[r2SCAN+rVV10] amorphous HfSiAlON (19.6 at.% Hf, 9.4 at.% Si, 5.9 at.% Al, 61.1 at.% O and 3.9 at.% N) (remark: a learned potential made the glass; this method failed its lab check; its conductivities tend to be low): Allen-Feldman thermal conductivity (100 K) = 0.347 W/(m K), Allen-Feldman thermal conductivity (150 K) = 0.485 W/(m K), Allen-Feldman thermal conductivity (200 K) = 0.592 W/(m K), Allen-Feldman thermal conductivity (250 K) = 0.672 W/(m K), Allen-Feldman thermal conductivity (400 K) = 0.811 W/(m K), Allen-Feldman thermal conductivity (500 K) = 0.857 W/(m K)
[r2SCAN+rVV10] amorphous Si0.5La0.3Hf0.2Ox (remark: a learned potential made the glass; this method failed its lab check; its conductivities tend to be low): Allen-Feldman thermal conductivity (100 K) = 0.333 W/(m K), Allen-Feldman thermal conductivity (150 K) = 0.438 W/(m K), Allen-Feldman thermal conductivity (200 K) = 0.513 W/(m K), Allen-Feldman thermal conductivity (250 K) = 0.566 W/(m K), Allen-Feldman thermal conductivity (400 K) = 0.660 W/(m K), Allen-Feldman thermal conductivity (500 K) = 0.692 W/(m K)
[r2SCAN+rVV10] amorphous hafnium silicon aluminum yttrium oxide (Hf0.45Si0.34Al0.11Y0.1O1.895) (remark: a learned potential made the glass; this method failed its lab check; its conductivities tend to be low): Allen-Feldman thermal conductivity (600 K) = 0.827 W/(m K)
[r2SCAN+rVV10] amorphous Al54Hf25La21 oxide (remark: a learned potential made the glass; this method failed its lab check; its conductivities tend to be low): Allen-Feldman thermal conductivity (600 K) = 1.03 W/(m K)
[r2SCAN+rVV10] amorphous tantalum yttrium oxide (Ta0.89Y0.11O2.39) (remark: a learned potential made the glass; this method failed its lab check; its conductivities tend to be low): Allen-Feldman thermal conductivity (100 K) = 0.376 W/(m K), Allen-Feldman thermal conductivity (150 K) = 0.499 W/(m K), Allen-Feldman thermal conductivity (200 K) = 0.587 W/(m K), Allen-Feldman thermal conductivity (250 K) = 0.652 W/(m K), Allen-Feldman thermal conductivity (400 K) = 0.764 W/(m K), Allen-Feldman thermal conductivity (500 K) = 0.802 W/(m K)
[r2SCAN+rVV10] amorphous SiCaON (27.9 at.% Si, 10.8 at.% Ca, 50.9 at.% O and 10.4 at.% N) (remark: a learned potential made the glass; this method failed its lab check; its conductivities tend to be low): Allen-Feldman thermal conductivity (600 K) = 1.07 W/(m K)
[r2SCAN+rVV10] amorphous In38Zn36Ga26 oxide (remark: a learned potential made the glass; this method failed its lab check; its conductivities tend to be low): Allen-Feldman thermal conductivity (600 K) = 0.877 W/(m K)
[r2SCAN+rVV10] amorphous Hf64La36 oxide (remark: a learned potential made the glass; this method failed its lab check; its conductivities tend to be low): Allen-Feldman thermal conductivity (600 K) = 0.898 W/(m K)
[r2SCAN+rVV10] amorphous Zn74Si26 oxide (remark: a learned potential made the glass; this method failed its lab check; its conductivities tend to be low): Allen-Feldman thermal conductivity (600 K) = 0.739 W/(m K)
[r2SCAN+rVV10] amorphous B51N41H8 at 2.849 g/cm³ (remark: a learned potential made the glass; this method failed its lab check; its conductivities tend to be low): Allen-Feldman thermal conductivity (600 K) = 2.99 W/(m K)
[r2SCAN+rVV10] amorphous HfSiAlON (29.5 at.% Hf, 6.6 at.% Si, 2.7 at.% Al, 30.6 at.% O and 30.6 at.% N) (remark: a learned potential made the glass; this method failed its lab check; its conductivities tend to be low): Allen-Feldman thermal conductivity (100 K) = 0.360 W/(m K), Allen-Feldman thermal conductivity (150 K) = 0.495 W/(m K), Allen-Feldman thermal conductivity (200 K) = 0.604 W/(m K), Allen-Feldman thermal conductivity (250 K) = 0.688 W/(m K), Allen-Feldman thermal conductivity (400 K) = 0.831 W/(m K), Allen-Feldman thermal conductivity (500 K) = 0.878 W/(m K)
[r2SCAN+rVV10] amorphous titanium aluminum lanthanum oxide (Ti0.63Al0.24La0.13O1.815) (remark: a learned potential made the glass; this method failed its lab check; its conductivities tend to be low): Allen-Feldman thermal conductivity (600 K) = 1.33 W/(m K)